DFT results

* Cs2BaI4 in C2/m, (010) surface, 10.2 Å film: PBEsol VBM depth below vacuum 5.54 eV
* aluminium antimonide(100) surface in #136, 7.5 Å slab: PBEsol VBM depth below vacuum 4.65 eV [experiment: AlSb (phase not stated): ionisation energy = 5.22 eV (photothreshold)]